Calculated properties

HfO₆Zr₂ (space group I4/mmm) (at 12 gigapascals) was studied in AM05, where its calculated band gap equals 3.49 eV.
rutile stannic oxide (+2% biaxial (001) strain at constant perpendicular cell length) was studied in GLLB-SC, where its me* equals 0.22 m0. Experiment gives unstrained SnO2 (P42/mnm) an electron mass of 0.3 m_e (density-of-states).
Within DFT-PBEsol, Al₂CoNi (space group Cmmm) is found to have a bulk modulus K of 183 GPa.
AlGaNiRu (space group P4mm) was studied in DFT (LDA), where its D(E) averaged from about 0.2 eV below to about 0.2 eV above EF equals 0.343 states/eV per atom and its Fermi velocity averaged over the Fermi surface equals 5.399 10⁵ m/s.
RbKCd2F6 (space group Fm-3m) (on the lattice of RbKZn2F6) was studied in DFT-PBE, where its wavenumber of the lowest-lying optical phonon at the Brillouin zone centre (negative if imaginary) equals -159.7 cm-1, its ε∞ (isotropic average) equals 2.465, its directionally averaged long-wavelength refractive index equals 1.570 and its birefringence Δn (ne − no) equals 0.000.
Al₂CuRh (space group Fm3̄m) was studied in SCAN (remark: doubtful: it includes the strain energy of another functional's geometry), where its E_form equals -0.80 eV atom⁻¹.
Al₂GeO₇Si (space group Cm) (ε_biax = +1% in the (001) plane) was studied in DFT (r2SCAN) (remark: doubtful), where its reciprocal of the direction-averaged inverse hole effective mass equals 2.784 m0.
Within HSE06@PBE, HfO₆SnSr₂ (space group P4/mmm) is found to have a calculated smallest direct gap of 4.826 eV.